Formula  Symmetry  System  measured  Method  Remark  Result
TaFeOsAl intermetallic  F-43m  -  -  DFT-r2SCAN  -  formation enthalpy -0.46 eV atom⁻¹
cubic zinc nitride  -  no spin  Zn3N2 (cubic D5_3 type, Ia-3): density 6.22 g/cm³  DFT-r2SCAN  -  volumetric mass density 6.49 g/cm^3; cohesive energy of the solid 2.83 eV atom⁻¹
calcium nickel silicide (CaNiSi)  P2_13  (210) surface plane, slab: large  -  DFT-r2SCAN  -  E_ads(H) from r2SCAN -0.77 eV; E_ads(N) from r2SCAN -1.31 eV; r2SCAN-calculated ΔΔE_ads(H − N) 0.54 eV
Bi8Mo7Se12S14  R3  -  -  G0W0 with spin-orbit coupling  -  computed bandgap energy 0.32 eV
Cs3PbLa4Ta5O21  P1  -  -  DFT-r2SCAN  -  net spin moment 0.00 μB per atom
potassium sodium vanadium oxide (KNa2VO4)  I-42m  -  -  DFT-r2SCAN  -  net spin moment 0.00 μB per atom
Ba5Co5O13F  Cc  (010) surface plane  -  r2SCAN+U  with the H2O split  adsorption energy of H2O at a cation site -1.47 eV; CO adsorption energy minus H2O adsorption energy on a metal/metalloid cation 1.13 eV
gadolinium titanium oxide (Gd15Ti9O40)  Pm  -  -  DFT-HSE06  -  computed band gap with SOC 2.66 eV
Ba6CaNi2W3O18  P-3m1  -  -  r2SCAN+U  -  volume 13.8 Å³/atom
Hf3S  Cmcm  interstitial He  -  DFT-r2SCAN  -  ΔM_tot of the cell on adding one He atom 0.00 μ_B
nickel zinc gallium germanide (Ni4ZnGa6Ge2)  R-3m  (01-12) surface plane, no spin  -  DFT-r2SCAN  -  E_surf 0.97 J m-2
LaYCu6Ga4Rh4O24  Fd-3  -  -  DFT-r2SCAN  -  formation enthalpy -1.52 eV atom⁻¹
Mg3B2N4  Ccce  Mg-site Li (Li_Mg)  -  r2SCAN, against HSE06's band edges  -  acceptor level position above Ev 1.45 eV; depth of the defect's deepest level from the nearer band edge 1.45 eV
CaBeSi2S6  P4/nbm  -  -  r2SCAN+rVV10  -  net spin moment 0.00 μB per atom
LaNi2Rh3 intermetallic  P6/mmm  (21-32) surface plane, no spin  -  DFT-r2SCAN  -  work function 3.98 eV
α-tellurium dioxide  -  -  optical gap 3.5 eV  DD-r2SCANH with spin-orbit coupling  -  computed bandgap energy 4.70 eV